Within RPBE//rev-vdW-DF2, the dissociation of Mo(NH)Cl* into MoCl* and NH* on Mo/N-terminated β-Mo2N(001) (remark: this method puts whole depositions too far uphill) is found to have a ΔEr (each adsorbed species calculated separately) of 0.46 eV.